First-principles data

- alpha-alumina (R-3c, rhombohedral), phosphorus atom occupying an aluminum lattice site (P_Al), charge -3, spin 1/2, about C1 symmetry, nucleus: Al with 3 O at 1.79 Å, 2.31 Å from the atom with the most spin: DD-PBE0 on HSE06 geometries (remark: this charge is never the stable one; the isotropic part lacks core polarization) isotropic component of the aluminum-27 hyperfine interaction -25.4 MHz, b(²⁷Al) = (A∥ − A_iso)/2 -0.47 MHz
- wurtzite AlN (P63mc), Al on N's site, charge +1, spin 3/2, about C3v symmetry, nucleus: Al with 3 N at 1.85 to 1.86 Å and 1 Al at 2.37 Å, 2.37 Å from the atom with the most spin, mean of 3 alike: DD-PBE0 on HSE06 geometries (remark: the isotropic part lacks core polarization) isotropic component of the aluminum-27 hyperfine interaction 69.9 MHz, b(²⁷Al) = (A∥ − A_iso)/2 9.55 MHz